2×2 Si(111) (adatoms plus rest atoms), clean, etch step COF2(g) → COF (on 1 Si) + F (on 1 Si) (COF2 breaking its C-F bond), 1.54 nm² supercell by r2SCAN+rVV10 (remark: other bonds change too; the saddle covers only a later part of the step) → F-C separation at the saddle point (bond broken in the reaction) 1.62 angstrom, lower-bound estimate of the imaginary harmonic frequency at the transition state 140 1/cm